Computed values

- a-In-Sn-O (In:Sn = 9:1) containing an H_i defect, q = -1, hydroxyl site: O coordinated by In (2.17 Å), In (2.19 Å), next O 1.85 Å away from H: DFT-r2SCAN (remark: a learned potential made the glass; this method's wavenumbers just missed their lab check) harmonic O-H stretch wavenumber 3401 cm-1, O-H bond length 0.981 Å, Bader charge of H 0.61 e
- a-In-Zn-O (In:Zn = 1:5) containing an H_i defect, charge +1, hydroxyl O bonded to Zn at 2.04, 2.13 and 2.17 Å, next O at 2.28 Å from H: DFT-r2SCAN (remark: a learned potential made the glass; this method's wavenumbers just missed their lab check) harmonic O-H stretch wavenumber 3581 cm-1, O-H bond length 0.975 Å, Bader charge of H 0.57 e
- interstitial H in amorphous In-Al oxide (In:Al = 2:1), charge +1, as a hydroxyl whose O is bonded to In at 2.17 Å, In at 2.18 Å, In at 2.41 Å, with the next O 1.57 Å from H: DFT-r2SCAN (remark: a learned potential made the glass; this method's wavenumbers just missed their lab check) harmonic O-H stretch wavenumber 2914 cm-1, O-H bond length 1.006 Å, Bader charge of H 0.62 e
- a-In-W-O (In:W = 5:1) containing an H_i defect, charge -1, hydroxyl O bonded to In at 2.17, 2.24 and 2.45 Å, next O at 1.67 Å from H: DFT-r2SCAN (remark: a learned potential made the glass; this method's wavenumbers just missed their lab check) harmonic O-H stretch wavenumber 2836 cm-1, O-H bond length 1.010 Å, Bader charge of H 0.62 e